Simulation summary

compound; symmetry; functional; remark; excess enthalpy over a mechanical mixture of Pm NaAgCd2In2S6 and Pm NaAgZn2In2S6 [meV per atom]
NaAgZnCdIn2S6; Pm; r²SCAN0; doubtful: it includes the strain energy of another functional's geometry; -0.001